Calculated properties

Formula, Symmetry, Method, Remark, Conduction-band effective mass [m_e]
BeCu2SnTe4 (beryllium copper tin telluride), I-4, rSCAN, doubtful: the gap is so narrow that the bands may be inverted, 0.19
Ag2 Hg1 S1 Si1 Te3, Cm, rev-vdW-DF2, -, 0.12
LiSnGaF6, P312, r2SCAN meta-GGA, -, 0.64
Al5 Bi2 P1 Sb2, Imm2, mTASK, -, 0.22
P4 S1 Sc4 Zn1, R3m, vdW-DF-C09, -, 3.51
RbMgAs (rubidium magnesium arsenide), P4/nmm, GGA-PBEsol, -, 0.13
MgCaZn3O5, Imm2, DFT-LDA, -, 0.27
Ge2 Lu1 O7 Sc1, C2, GGA-PBEsol, -, 0.45
Cs3KSe2 (cesium potassium selenide), P-4m2, r²SCAN-L, -, 0.35
Cd2 Mg2 S1 Te3, Cm, WC, -, 0.14
ZnAlAsSe, R3m, r2SCAN meta-GGA, -, 0.14
In2GaAlSb4 (indium gallium aluminum antimonide), Amm2, r2SCAN meta-GGA, doubtful: the gap is so narrow that the bands may be inverted, 0.03